DFT-HSE06 run on Ga4S4TeSe in Imm2 finished: E_mix (ref. Ga2S2Te and Ga2S2Se, both I41md) = 1.633 meV/atom